Calculated properties

Formula	Theory	Remark	Result	experiment
Ni(001) on LiF(001) (rock salt structure)	r2SCAN+rVV10 with HSE06 band edges	-	Schottky barrier to the conduction band 6.11 eV	-
MgAu on Ge(001)	r2SCAN with HSE06 band edges	this method failed its lab check	Schottky barrier to the conduction band 0.54 eV; Schottky barrier to the valence band 0.11 eV	-
Mg2Er contact to GaN(0001)	r2SCAN with HSE06 band edges	this method failed its lab check; 4f levels left out	Schottky barrier to the conduction band 0.53 eV; Schottky barrier to the valence band 2.62 eV	-
MoSi2 contact to Si(001), with interfacial Li	r2SCAN with HSE06 band edges	this method failed its lab check	Schottky barrier to the conduction band 0.47 eV; Schottky barrier to the valence band 0.65 eV	-
amorphous Ge0.8Ti0.2O2 on Si	r2SCAN with hybrid band edges	a learned potential made the glass; this method failed its lab check	ΔE_c (Ge0.8Ti0.2O2 relative to Si) 1.458 eV; ΔE_v (barrier for holes) 4.144 eV	-
Hf3Si2(100) on Ag2O3(010)	r2SCAN+rVV10 with HSE06 band edges	this method failed a lab check: a barrier's change between two metals on one substrate	Schottky barrier to the conduction band 0.20 eV; Schottky barrier to the valence band 1.50 eV	-
Ti2AlC contact to GaAs(001)	r2SCAN with HSE06 band edges	this method failed a lab check: a barrier's change between two contacts on one III–V crystal; this method failed a lab check: a barrier's change between two nitrides or other such compounds on Si or Ge	Schottky barrier to the conduction band 0.42 eV; Schottky barrier to the valence band 0.80 eV	-
IrO2 contact to 6H-SiC(0001)	r2SCAN with HSE06 band edges	this method failed its lab check	Schottky barrier to the conduction band 1.75 eV; Schottky barrier to the valence band 1.16 eV	IrO2 on SiC (4H): Schottky barrier for electrons 1.64 eV (298 K, as-deposited contact, zero-bias apparent barrier, I-V)